We ran DFT-PBE on ordered W₀.₇₅Mo₀.₂₅B₂ (P3m1) (uniaxial strain ε = +1.6% along [0001]) and found that its mean transverse strain is -0.375 %.
When TiNbN₂ (P4/mmm) (uniaxial strain ε = +1% along [001]) is calculated with DFT-PBEsol, the mean transverse strain is -0.138 %.
When InGaScAlO₆ (R3) (uniaxial strain ε = -0.5% along [0001]) is calculated with DFT-PBEsol, the mean transverse strain is 0.122 %.
We ran DFT-PBEsol on ordered In₀.₅Al₀.₅N (P3m1) (uniaxial strain ε = +1% along [0001]) and found that its mean transverse strain is -0.248 %.
We ran DFT-PBE on A-type Pr2O3 (P-3m1) (-1.5% uniaxial strain along [1-100]) and found that its mean transverse strain is 0.676 %.
When SrZn₂Sb₂ (P-3m1) (uniaxial strain ε = -1.5% along [11-20]) is calculated with DFT-r2SCAN, the mean transverse strain is 0.341 %.
When HfTiNb2C2N2 (P3m1) (+2% uniaxial strain along [11-20]) is calculated with DFT-r2SCAN, the mean transverse strain is -0.418 %.
We ran DFT-r2SCAN on corundum-type Ga₂O₃ (uniaxial strain ε = -2% along [0001]) and found that its mean transverse strain is 0.479 %.